First-principles data

Within DFT (r2SCAN), an O atom (bonded to 1 In, 1 Ga and 2 Zn; 2.84 Å from the defect) at an O vacancy (charge 0; the missing O was bonded to 3 In and 1 Ga; nearest metals In at 2.2 Å, Ga at 2.2 Å, In at 2.4 Å, In at 2.8 Å and In at 3.0 Å) in low-density amorphous InGaZnO4 (5.53 g/cm³) (remark: such values missed their lab check; a learned potential made the glass) is found to have a ¹⁷O quadrupole coupling constant (C_Q) of 2.36 MHz and a quadrupolar asymmetry of 0.48.